DFT results

- Nb3TaAs2P2 (#5), lead dopant on an arsenic site (site 2 of 2), 1 in 8: GGA-PBEsol energy of substitution 3.49 eV
- IrTi2Si2 (#12), ruthenium dopant on an iridium site, 1 in 6: LDA (remark: doubtful: it includes the strain energy of another functional's geometry) energy of substitution 0.46 eV
- V5S4 (#87), bromine dopant on a sulfur site, 1 in 12: r²SCAN energy of substitution 2.36 eV
- Pb4S3Se (#65), tin dopant on a lead site (next to 5 S and 1 Se), 1 in 16: GGA-PBEsol energy of substitution 0.24 eV
- In2Ba3O5Se (#123), bismuth dopant on a selenium site, 1 in 4: GGA-PBEsol (remark: doubtful) energy of substitution 2.85 eV
- lithium oxide (Li2O) (#225), tin dopant on a lithium site, 1 in 16: BEEF-vdW (remark: doubtful: it includes the strain energy of another functional's geometry) energy of substitution 5.95 eV
- fluorite-type nickel disilicide, rhodium dopant on a silicon site, 1 in 32: r2SCAN+rVV10+SOC (remark: doubtful) energy of substitution -1.37 eV
- SnGe2Se2Te (P3m1), Ga substituting for Ge (site 2 of 4), 1 in 12: r²SCAN energy of substitution -0.15 eV
- orthorhombic copper germanate, lead dopant on a germanium site, 1 in 8: N12 (remark: not the ground state; doubtful: it includes the strain energy of another functional's geometry) energy of substitution 3.37 eV
- Ni2Nb2GeSi (#99), titanium dopant on a niobium site (next to 4 Ge, 4 Nb, 4 Ni and 1 Si), 1 in 8: vdW-DF-cx (remark: doubtful: it includes the strain energy of another functional's geometry) energy of substitution -0.34 eV
- InBa2SbSe5 (#4), bromine dopant on a selenium site (next to 1 In and 2 Sb), 1 in 20: SevenNet-l3i5 (machine-learned potential) energy of substitution -0.67 eV
- hexagonal lithium peroxide (#194), tantalum dopant on a lithium site (site 2 of 2), 1 in 16: SCAN+rVV10 (remark: doubtful: it includes the strain energy of another functional's geometry) energy of substitution -6.60 eV
- SrSnGe (P3m1), Bi substituting for Sn, 1 in 9: rev-vdW-DF2 (remark: doubtful) energy of substitution 0.41 eV
- Ga3In3P2Sb4 (#8), cadmium dopant on an indium site (site 1 of 3), 1 in 9: r2SCAN+SOC (remark: doubtful: it includes the strain energy of another functional's geometry) energy of substitution 0.45 eV
- AlWTi2 (#225), hafnium dopant on a titanium site, 1 in 16: GGA-PBEsol energy of substitution 0.41 eV
- γ-trititanium pentoxide, platinum dopant on a titanium site (site 2 of 2), 1 in 12: LDA (remark: doubtful: it includes the strain energy of another functional's geometry) energy of substitution 6.17 eV